Computed values

formula, symmetry, case, method, remark, isotropic ⁹¹Zr HFCC [MHz]
monoclinic zirconia, P21/c, "Ta_Zr-N_O associate, charge +1, spin 1/2, on the O site with 3 Zr at a mean 2.09 Å, about C1 symmetry, nucleus: Zr with 6 O at 2.06 to 2.25 Å and 1 N at 2.18 Å, 2.18 Å from the atom with the most spin", r2SCAN on HSE06 geometries, hardly checked against measurements for such a metal; this charge is never the stable one; the isotropic part is numerically unsure by about 3 MHz; the isotropic part lacks core polarization; in a test radical the isotropic part was over 25% off the all-electron value, 12.9
ZrSiO4, I41/amd, "vacancy of Zr, charge -1, spin 1/2, about C1 symmetry, nucleus: Zr with 8 O at 1.98 to 2.38 Å, 2.38 Å from the atom with the most spin", r2SCAN on HSE06 geometries, this charge is never the stable one; the state is in doubt; the isotropic part is numerically unsure by about 3 MHz; the isotropic part lacks core polarization; in a test radical the isotropic part was over 25% off the all-electron value, 7.07
HZO, Pc, "Rh_Hf center, polar orthorhombic phase, Hf and Zr in alternate (001) planes, charge -2, spin 1/2, about C1 symmetry, nucleus: Zr with 7 O at 1.96 to 2.29 Å, 3.49 Å from the atom with the most spin", DD-PBE0 on HSE06 geometries, hardly checked against measurements for such a metal; the isotropic part is numerically unsure by about 3 MHz; the isotropic part lacks core polarization, 1.42